{"compound": "gaseous V(SH)", "system": "name: (sulfanyl)vanadium", "method": "ωB97M-V without VV10//ωB97X-D3(BJ)", "remark": "not checked against measurements", "isotropic static electronic polarizability [Å³]": 13.4}
{"compound": "O-site N in amorphous In-Ga mixed oxide ([In]:[Ga] = 1:1)", "system": "O site with Ga–O = 1.83 Å and In–O = 2.11, 2.16 Å before defect formation", "method": "HSE", "remark": "a learned potential made the glass; not checked against measurements, and a related check on crystals missed; one site in one model", "reaction energy for filling the oxygen vacancy with ½N2 (charge state 0 → -1, Fermi level at the CBM, negative if favorable) [eV]": -0.07, "reaction energy for filling the oxygen vacancy with ½N2 (charge state +2 → -1, Fermi level at the CBM, negative if favorable) [eV]": -0.86}